Sr2GaSnTe5 (Cmc21) by r2SCAN+rVV10 => 4s orbital population per Ga atom (occupied states) 1.2, occupied Ga 4s band center relative to the Fermi level -7.03 eV, 4p orbital population per Ga atom (occupied states) 1.9, 5s orbital population per Sn atom (occupied states) 1.7, occupied Sn 5s band center relative to the Fermi level -6.44 eV, 5p orbital population per Sn atom (occupied states) 2.1
CuF6Mg2 (Cmce) by r2SCAN+U => 3d orbital population per Cu atom (occupied states) 9.1, normalized first moment of the occupied Cu 3d projected density of states about the VBM -2.30 eV, 2p orbital population per F atom (occupied states) 5.8, normalized first moment of the occupied F 2p projected density of states about the VBM -2.38 eV
KO8ScTe2 (C2/c) by r2SCAN => 3p orbital population per K atom (occupied states) 6.0, normalized first moment of the occupied K 3p projected density of states about the VBM -10.44 eV, 3d orbital population per Sc atom (occupied states) 1.1, normalized first moment of the occupied Sc 3d projected density of states about the VBM -2.61 eV, 5s orbital population per Te atom (occupied states) 0.7, normalized first moment of the occupied Te 5s projected density of states about the VBM -9.55 eV
Mg2Ir3PtGe4 (P-4m2) by r2SCAN => 4p orbital population per Ge atom (occupied states) 2.9, occupied Ge 4p band center relative to the Fermi level -4.70 eV
Al9CaY2 (R-3m) by r2SCAN => 4d orbital population per Y atom (occupied states) 2.3, occupied Y 4d band center relative to the Fermi level -2.08 eV, 3p orbital population per Al atom (occupied states) 2.3, occupied Al 3p band center relative to the Fermi level -3.66 eV
Ba2Ge5Rh4 (Cmcm) by r2SCAN => 5p orbital population per Ba atom (occupied states) 6.0, occupied Ba 5p band center relative to the Fermi level -13.65 eV, 4d orbital population per Rh atom (occupied states) 8.4, occupied Rh 4d band center relative to the Fermi level -2.99 eV, 4s orbital population per Ge atom (occupied states) 1.5, occupied Ge 4s band center relative to the Fermi level -8.85 eV
AgBi2Ca3 (Pnma) by r2SCAN+rVV10 => 4d orbital population per Ag atom (occupied states) 9.9, normalized first moment of the occupied Ag 4d projected density of states about the VBM -5.50 eV, 6s orbital population per Bi atom (occupied states) 1.8, normalized first moment of the occupied Bi 6s projected density of states about the VBM -11.12 eV, 6p orbital population per Bi atom (occupied states) 4.7, normalized first moment of the occupied Bi 6p projected density of states about the VBM -2.40 eV
La2N6P2Sr (P-1) by r2SCAN => 2p orbital population per N atom (occupied states) 4.2, normalized first moment of the occupied N 2p projected density of states about the VBM -2.54 eV
C3H9ClN2O2 (P21) by r2SCAN+rVV10 => 2p orbital population per N atom (occupied states) 4.0, normalized first moment of the occupied N 2p projected density of states about the VBM -6.04 eV, 3p orbital population per Cl atom (occupied states) 5.7, normalized first moment of the occupied Cl 3p projected density of states about the VBM -0.53 eV
Br4Fr2I2Nb (I4/mmm) by r2SCAN+rVV10 => 4d orbital population per Nb atom (occupied states) 3.7, 5p orbital population per I atom (occupied states) 5.4, normalized first moment of the occupied I 5p projected density of states about the VBM -2.33 eV, 4p orbital population per Br atom (occupied states) 5.4, normalized first moment of the occupied Br 4p projected density of states about the VBM -3.26 eV
BaSc2Te4 (Pnma) by r2SCAN+rVV10 => 5p orbital population per Ba atom (occupied states) 6.0, normalized first moment of the occupied Ba 5p projected density of states about the VBM -13.45 eV, 3d orbital population per Sc atom (occupied states) 1.6, 5s orbital population per Te atom (occupied states) 1.8, normalized first moment of the occupied Te 5s projected density of states about the VBM -10.67 eV, 5p orbital population per Te atom (occupied states) 4.9
Cl6HgNa2Pd (P1) by r2SCAN+rVV10 => 5d orbital population per Hg atom (occupied states) 9.9, normalized first moment of the occupied Hg 5d projected density of states about the VBM -6.23 eV, 4d orbital population per Pd atom (occupied states) 8.8, normalized first moment of the occupied Pd 4d projected density of states about the VBM -1.62 eV, 3p orbital population per Cl atom (occupied states) 5.5, normalized first moment of the occupied Cl 3p projected density of states about the VBM -2.59 eV
C10H18CuN6S2 (P-1) by r2SCAN+rVV10 => 1s orbital population per H atom (occupied states) 0.6, normalized first moment of the occupied H 1s projected density of states about the VBM -6.26 eV, 3p orbital population per S atom (occupied states) 4.5, normalized first moment of the occupied S 3p projected density of states about the VBM -2.80 eV
AsSSc4Se2 (P2/m) by r2SCAN => 4p orbital population per Se atom (occupied states) 4.8, occupied Se 4p band center relative to the Fermi level -4.89 eV, 3p orbital population per S atom (occupied states) 4.8, occupied S 3p band center relative to the Fermi level -5.72 eV
RuPdZnSn (Pmmm) by r2SCAN => 4d orbital population per Ru atom (occupied states) 7.8, occupied Ru 4d band center relative to the Fermi level -2.38 eV, 4d orbital population per Pd atom (occupied states) 9.4, occupied Pd 4d band center relative to the Fermi level -3.85 eV, 3d orbital population per Zn atom (occupied states) 10, occupied Zn 3d band center relative to the Fermi level -7.60 eV
Al4AuSc5 (P4/mmm) by r2SCAN => 3d orbital population per Sc atom (occupied states) 2.0, occupied Sc 3d band center relative to the Fermi level -2.06 eV, 5d orbital population per Au atom (occupied states) 9.6, occupied Au 5d band center relative to the Fermi level -5.35 eV, 3p orbital population per Al atom (occupied states) 2.4, occupied Al 3p band center relative to the Fermi level -2.77 eV
Br4Cl2Rb2Se (I4/mmm) by r2SCAN+rVV10 => 4p orbital population per Rb atom (occupied states) 6.0, normalized first moment of the occupied Rb 4p projected density of states about the VBM -9.22 eV, 4p orbital population per Se atom (occupied states) 3.1, 4p orbital population per Br atom (occupied states) 5.4, normalized first moment of the occupied Br 4p projected density of states about the VBM -1.35 eV, 3p orbital population per Cl atom (occupied states) 5.4
CuZn2Zr (F-43m) by r2SCAN => 4d orbital population per Zr atom (occupied states) 3.9, occupied Zr 4d band center relative to the Fermi level -2.61 eV, 3d orbital population per Cu atom (occupied states) 9.7, occupied Cu 3d band center relative to the Fermi level -3.68 eV, 3d orbital population per Zn atom (occupied states) 9.9, occupied Zn 3d band center relative to the Fermi level -7.82 eV
Ag2GaZn3 (P-1) by r2SCAN => 4p orbital population per Ga atom (occupied states) 3.2, occupied Ga 4p band center relative to the Fermi level -3.85 eV
GaInSn (Fmmm) by r2SCAN => 5s orbital population per In atom (occupied states) 1.3, occupied In 5s band center relative to the Fermi level -4.47 eV, 5p orbital population per In atom (occupied states) 1.6, occupied In 5p band center relative to the Fermi level -3.94 eV, 4s orbital population per Ga atom (occupied states) 1.3, occupied Ga 4s band center relative to the Fermi level -5.61 eV
C3H6Cl4N3O2P3 (Cmc21) by r2SCAN+rVV10 => 2p orbital population per C atom (occupied states) 2.9, normalized first moment of the occupied C 2p projected density of states about the VBM -4.39 eV, 1s orbital population per H atom (occupied states) 0.7, normalized first moment of the occupied H 1s projected density of states about the VBM -4.55 eV, 3p orbital population per P atom (occupied states) 1.5, normalized first moment of the occupied P 3p projected density of states about the VBM -5.77 eV
BaCuGaMg (R3m) by r2SCAN => 5p orbital population per Ba atom (occupied states) 6.0, occupied Ba 5p band center relative to the Fermi level -14.25 eV, 3d orbital population per Cu atom (occupied states) 9.8, occupied Cu 3d band center relative to the Fermi level -3.12 eV, 4s orbital population per Ga atom (occupied states) 1.6, occupied Ga 4s band center relative to the Fermi level -6.21 eV
AuSbSe (Cm) by r2SCAN+rVV10 => 5d orbital population per Au atom (occupied states) 9.5, occupied Au 5d band center relative to the Fermi level -5.00 eV, 5s orbital population per Sb atom (occupied states) 1.9, occupied Sb 5s band center relative to the Fermi level -9.27 eV, 5p orbital population per Sb atom (occupied states) 3.0, occupied Sb 5p band center relative to the Fermi level -3.71 eV
Ag3Ca2GaSn4 (P-4m2) by r2SCAN => 4d orbital population per Ag atom (occupied states) 9.8, occupied Ag 4d band center relative to the Fermi level -5.43 eV, 4s orbital population per Ga atom (occupied states) 1.2, occupied Ga 4s band center relative to the Fermi level -6.77 eV, 4p orbital population per Ga atom (occupied states) 2.3, occupied Ga 4p band center relative to the Fermi level -3.90 eV
CrGePd14 (P4/mmm) by r2SCAN => 4p orbital population per Ge atom (occupied states) 2.6, occupied Ge 4p band center relative to the Fermi level -4.42 eV
Ag5Au6Zn (C2/m) by r2SCAN => 4d orbital population per Ag atom (occupied states) 9.9, occupied Ag 4d band center relative to the Fermi level -4.80 eV, 5d orbital population per Au atom (occupied states) 9.8, occupied Au 5d band center relative to the Fermi level -4.45 eV, 3d orbital population per Zn atom (occupied states) 10, occupied Zn 3d band center relative to the Fermi level -7.75 eV
CaNi4Sn (F-43m) by r2SCAN => 3d orbital population per Ni atom (occupied states) 8.9, occupied Ni 3d band center relative to the Fermi level -1.75 eV, 5s orbital population per Sn atom (occupied states) 1.6, occupied Sn 5s band center relative to the Fermi level -8.15 eV, 5p orbital population per Sn atom (occupied states) 3.1, occupied Sn 5p band center relative to the Fermi level -3.86 eV
BaNiO5Tm2 (Immm) by r2SCAN+U => 5p orbital population per Ba atom (occupied states) 5.9, normalized first moment of the occupied Ba 5p projected density of states about the VBM -11.85 eV, 5d orbital population per Tm atom (occupied states) 1.3, normalized first moment of the occupied Tm 5d projected density of states about the VBM -3.25 eV, 3d orbital population per Ni atom (occupied states) 8.2, normalized first moment of the occupied Ni 3d projected density of states about the VBM -2.96 eV
BaGa2IrZn (P4/mmm) by r2SCAN => 5p orbital population per Ba atom (occupied states) 5.9, occupied Ba 5p band center relative to the Fermi level -14.20 eV, 5d orbital population per Ir atom (occupied states) 8.2, occupied Ir 5d band center relative to the Fermi level -3.61 eV, 3d orbital population per Zn atom (occupied states) 10, occupied Zn 3d band center relative to the Fermi level -7.54 eV
Cl12CsLi3Pb4 (Im-3) by r2SCAN+rVV10 => 5p orbital population per Cs atom (occupied states) 6.0, normalized first moment of the occupied Cs 5p projected density of states about the VBM -7.49 eV, 6s orbital population per Pb atom (occupied states) 2.0, normalized first moment of the occupied Pb 6s projected density of states about the VBM -6.44 eV, 6p orbital population per Pb atom (occupied states) 1.3, 3p orbital population per Cl atom (occupied states) 5.6
Hf2Ni2Sn (P4/mbm) by r2SCAN => 5d orbital population per Hf atom (occupied states) 3.2, occupied Hf 5d band center relative to the Fermi level -2.75 eV, 3d orbital population per Ni atom (occupied states) 8.8, occupied Ni 3d band center relative to the Fermi level -2.37 eV, 5s orbital population per Sn atom (occupied states) 1.3, occupied Sn 5s band center relative to the Fermi level -8.54 eV
AlAu2GaLa (P4/nmm) by r2SCAN => 5d orbital population per La atom (occupied states) 2.1, occupied La 5d band center relative to the Fermi level -2.34 eV, 4f orbital population per La atom (occupied states) 0.2, occupied La 4f band center relative to the Fermi level -1.91 eV, 5d orbital population per Au atom (occupied states) 9.5, occupied Au 5d band center relative to the Fermi level -5.22 eV